Within optB88-vdW//rev-vdW-DF2, Si2Cl6 coadsorbed with a pre-existing acetylacetonate adlayer (1.9 acac per nm²) on a Ni/Si-terminated NiSi(111) slab (1.54 nm² cell, acac: acetylacetonate) (remark: the same calculation in rev-vdW-DF2 missed its lab check on clean surfaces) is found to have an adsorption energy (negative if bound) of -0.87 eV.

hexafluoroacetylacetone (enol) adsorbed on β-Si3N4(0001) with 6.0 OH and 6.0 NH per nm² (coverage 0.67 per nm², intact) was studied in r2SCAN+rVV10 (remark: not checked against measurements; the surface is metastable, as it has a lower form), where its adsorption energy (negative if bound) equals -0.77 eV.

Within optB88-vdW//rev-vdW-DF2, PtCl2(CO)2 adsorbed on Si-terminated PtSi(011) (axes b < a < c) precovered with 3.8 CH3 per nm² (1.58 nm² cell) (remark: the same calculation in rev-vdW-DF2 missed its lab check on clean surfaces; the layer rearranges into a higher form than its reference, and a lower one may exist; an adsorbed state may be short-lived; it may split as it lands) is found to have an adsorption energy (negative if bound) of -0.67 eV.

IrCl3 adsorbed on the Ir(111) surface precovered with 7.8 × 10^14 NH/cm² (1.03 nm² cell) was studied in rev-vdW-DF2 (remark: this method missed its lab check on clean surfaces; the layer rearranges into a higher form than its reference, and a lower one may exist; an adsorbed state may be short-lived; the layer has a lower arrangement that the search missed), where its adsorption energy (negative if bound) equals -4.21 eV.

CH3CH2OH/Pt(111) was studied in r2SCAN+rVV10//rev-vdW-DF2 (remark: the same calculation in rev-vdW-DF2 missed its lab check), where its adsorption energy (negative if bound) equals -0.87 eV and its formation energy (against CH4(g), H2O(g) and H2(g)) equals 0.97 eV.

Within r2SCAN+rVV10//rev-vdW-DF2, CH3I adsorbed on Si/Ti-terminated C54-TiSi2(131) (axes a < b < c) (remark: the same calculation in rev-vdW-DF2 missed its lab check) is found to have an adsorption energy (negative if bound) of -1.15 eV and a formation energy (against CH4(g), HI(g) and H2(g)) of -0.41 eV.

COS on the fully Si–H terminated Si(111) surface (coverage 0.87 per nm², intact) was studied in ωB97M-V//r2SCAN+rVV10 (remark: not checked against measurements), where its adsorption energy (negative if bound) equals -0.20 eV.

Within HSE06-D3//r2SCAN+rVV10, SiH2(NHtBu)2 adsorbed on Ge(100)-(2×1), with one OH and one H on each dimer, and every OH on the same side of the row (coverage 0.39 per nm², intact) (remark: not checked against measurements; at best metastable, as a reacted form is lower in r2SCAN+rVV10) is found to have an adsorption energy (negative if bound) of -1.05 eV.

MoOCl3 adsorbed on the Mo(110) surface precovered with 10.7 × 10^14 CO/cm² (1.12 nm² cell) was studied in r2SCAN+rVV10//rev-vdW-DF2 (remark: the same calculation in rev-vdW-DF2 missed its lab check on clean surfaces; an adsorbed state may be short-lived; it may split as it lands), where its adsorption energy (negative if bound) equals -1.44 eV and its change in adsorption energy from the clean surface (positive if weaker) equals 4.37 eV.

Within ωB97M-V//r2SCAN+rVV10, ZnEt2 adsorbed on bare amorphous HfO2 (coverage 0.84 per nm², intact) (remark: not checked against measurements; one small patch, and a learned potential made the glass; at best metastable, as a reacted form is lower in r2SCAN+rVV10) is found to have an adsorption energy (negative if bound) of -1.86 eV.

ZrCl4 on AlN(10-10) with full OH coverage of the top Al atoms and full H coverage of the top N atoms (one per atom) (coverage 1.08 per nm², intact) was studied in rev-vdW-DF2//r2SCAN+rVV10 (remark: not checked against measurements; the surface is metastable, as it has a lower form), where its adsorption energy (negative if bound) equals -2.03 eV.

IrCl(CO)3 adsorbed on (110)-oriented IrAl with Al/Ir termination after predeposition of 15.6 Ir atoms/nm² (1.02 nm² cell) was studied in rev-vdW-DF2 (remark: this method missed its lab check on clean surfaces; it may split as it lands), where its adsorption energy (negative if bound) equals -4.09 eV.

Within RPBE//rev-vdW-DF2, TiBr4 adsorbed on Al-terminated γ-TiAl(110) precovered with 8.8 CH3 per nm² (1.37 nm² cell) (remark: the same calculation in rev-vdW-DF2 missed its lab check on clean surfaces; the surface itself rearranges; the layer rearranges into a lower form than its reference; the search may have missed a lower arrangement of the layer; may include a further rebuilding of the surface; the layer is metastable) is found to have an adsorption energy (negative if bound) of 0.33 eV.

NiCl2 adsorbed on the Si-terminated NiSi2(111) surface pre-covered by 7.8 H nm⁻² (1.15 nm² cell) was studied in optB88-vdW//rev-vdW-DF2 (remark: the same calculation in rev-vdW-DF2 missed its lab check on clean surfaces; the layer rearranges into a higher form than its reference, and a lower one may exist; it may split as it lands), where its adsorption energy (negative if bound) equals -2.44 eV and its change in adsorption energy from the clean surface (positive if weaker) equals 0.74 eV.

Within optB88-vdW//rev-vdW-DF2, RuCl2(CO)3 adsorbed on the Al-terminated (100) face of RuAl after preadsorption of 1.9 CH3CH(CH2)CH3 species per nm² (1.07 nm² cell) (remark: the same calculation in rev-vdW-DF2 missed its lab check on clean surfaces; it may split as it lands) is found to have an adsorption energy (negative if bound) of -4.66 eV.

Within RPBE//rev-vdW-DF2, RhCl(CO)2 on Si-terminated MnP-type RhSi(011) (cell axes b < a < c) pre-covered with 7.6 I/nm² (1.58 nm² cell) (remark: the same calculation in rev-vdW-DF2 missed its lab check on clean surfaces) is found to have an adsorption energy (negative if bound) of -0.32 eV.